DFT results

* amorphous SiO2 with 4.1 OH per nm², reaction [C4H12NSi]* + Ru(PhEt)(Et-chd) → [C4H12NSi]Ru(PhEt)* + Et-chd (Ru(PhEt)(Et-chd) = (1-ethyl-1,4-cyclohexadiene)(ethylbenzene)ruthenium) at a full inhibitor layer of bis(dimethylamino)dimethylsilane (bound by SiMe2(NMe2)2 + H* → SiC4H12N* + C2H7N; 2.1 per nm²), 1.45 nm² cell: rev-vdW-DF2//r2SCAN+rVV10 (remark: not checked against measurements; a spectator ligand has slipped on or left its metal; from a constrained structure, not a true saddle; one patch of a glass that a learned potential made; the slab has a lower form; the true top may be higher) transition-state energy (relative to the separated reactants) 2.79 eV, activation barrier (from the adsorbed state) 3.58 eV
* β-Si3N4(0001) with 6.0 OH/nm² and 6.0 NH/nm², reaction O-H* + MoCl5 → O-MoCl4* + HCl, surface cell area 1.50 nm²: optB88-vdW//r2SCAN+rVV10 (remark: r2SCAN+rVV10 missed its lab check on barriers; a higher saddle may lie on the way; the slab has a lower form) transition-state energy (relative to the separated reactants) -0.02 eV
* bare Mo(110), reaction HfCpCl3 → C5H4Cl3Hf* + H* (by C-H scission; HfCpCl3 = trichloro(cyclopentadienyl)hafnium), 1.12 nm² cell: r2SCAN+rVV10 (remark: this method missed its lab check on barriers; a lower path may exist; other bonds change too) transition-state energy (relative to the separated reactants) -2.80 eV
* bare Ru(0001), reaction Ru(PhEt)(Et-chd) → Ru(PhEt)* + Et-chd* (Ru(PhEt)(Et-chd) = (1-ethyl-1,4-cyclohexadiene)(ethylbenzene)ruthenium) at a full inhibitor layer of ethanol (bound by EtOH → C2H5O* + ½ H2; 5.7 per nm²), 1.57 nm² cell: optB88-vdW//r2SCAN+rVV10 (remark: not checked against measurements; from a constrained structure, not a true saddle; the inhibitors move aside, over an unknown barrier) transition-state energy (relative to the separated reactants) 4.34 eV, activation barrier (from the adsorbed state) 5.31 eV, shift of the transition-state energy by the inhibitor (inhibited less uninhibited surface, each at its best site) 6.16 eV
* bare (110) face of tungsten, reaction HfCp(NMe2)3 → Hf(C5H5)(NMe2)2* + NMe2* (HfCp(NMe2)3 = (cyclopentadienyl)tris(dimethylamido)hafnium) at a full inhibitor layer of trimethoxy(propyl)silane (bound by Si(nPr)(OMe)3 → SiC5H13O2* + CH2O* + ½ H2; 2.0 per nm²), surface cell area 1.48 nm²: rev-vdW-DF2//r2SCAN+rVV10 (remark: not checked against measurements; from a constrained structure, not a true saddle; the inhibitors move aside, over an unknown barrier) transition-state energy (relative to the separated reactants) 3.38 eV, activation barrier (from the adsorbed state) 4.20 eV, shift of the transition-state energy by the inhibitor (inhibited less uninhibited surface, each at its best site) 5.76 eV
* a-Al2O3 (7.2 OH/nm²), reaction C6H4N3* + H2 → benzotriazole + H* at a full inhibitor layer of benzotriazole (bound by benzotriazole + OH* → C6H4N3* + H2O; 3.6 per nm²), surface cell area 1.11 nm²: ωB97M-V//r2SCAN+rVV10 (remark: r2SCAN+rVV10 missed its lab check on layers' densities and losses; one patch of a glass that a learned potential made; other bonds change too; the slab has a lower form) transition-state energy (relative to the separated reactants) 1.46 eV, reaction energy (from the separated reactants to the adsorbed products) 0.26 eV, reaction energy (from the separated reactants to the separated products) 1.89 eV, desorption energy of the gaseous product 1.63 eV
* a-HfO2 (6.7 OH/nm²), reaction Hf(NMe2)4 → HfC8H24N4(H)* (in which the surface's O-H bond parts, with what it took from the surface in brackets; Hf(NMe2)4 = tetrakis(dimethylamido)hafnium) at a full inhibitor layer of methoxytrimethylsilane (bound by SiMe3(OMe) + H* → SiC3H9* + CH4O; 2.5 per nm²), less one molecule per cell,, surface cell area 1.19 nm²: ωB97M-V//r2SCAN+rVV10 (remark: not checked against measurements; from a constrained structure, not a true saddle; one patch of a glass that a learned potential made) transition-state energy (relative to the separated reactants) -0.92 eV, activation barrier (from the adsorbed state) 0.21 eV, shift of the transition-state energy by the inhibitor (inhibited less uninhibited surface, each at its best site) 1.72 eV
* TiN(100) (clean surface), reaction [C2H3O2]* + Mo(NtBu)2(NMe2)2 → NMe2* + [C2H3O2]Mo(NtBu)2(NMe2)* (Mo(NtBu)2(NMe2)2 = bis(tert-butylimido)bis(dimethylamido)molybdenum) at a full inhibitor layer of acetic acid (bound by AcOH → C2H3O2* + ½ H2; 5.6 per nm²), surface cell area 1.78 nm²: optB88-vdW//r2SCAN+rVV10 (remark: not checked against measurements; from a constrained structure, not a true saddle) transition-state energy (relative to the separated reactants) 3.17 eV
* bare Cu(111), reaction MoCl5 → MoCl4* + Cl* at a full inhibitor layer of acetic acid (bound by AcOH → C2H3O2* + ½ H2; 6.7 per nm²), 1.48 nm² cell: optB88-vdW//r2SCAN+rVV10 (remark: not checked against measurements; the inhibitors move aside, over an unknown barrier) transition-state energy (relative to the separated reactants) 0.21 eV, shift of the transition-state energy by the inhibitor (inhibited less uninhibited surface, each at its best site) 2.65 eV, reaction energy (from the separated reactants to the adsorbed products) -0.91 eV